scalar-relativistic LDA predicts that an isolated pair of neutral Si and Rb atoms (lowest electronic state found, head-on collision, by centre-of-mass energy) (remark: not checked against measurements) has an internuclear separation at closest approach for E = 1000 eV of 0.511 Å and an internuclear separation at closest approach for E = 3000 eV of 0.3343 Å.